Calculated properties

With CHGNet 0.3.0 (machine-learned potential), we obtain for K2NiF4-type strontium orthotitanate ((001) biaxial strain, ε∥ = +1.5%, ε⊥ = 0) an elastic strain energy of 4.954 meV per atom and a ⟨σ∥⟩ (tension positive) of 3.480 GPa.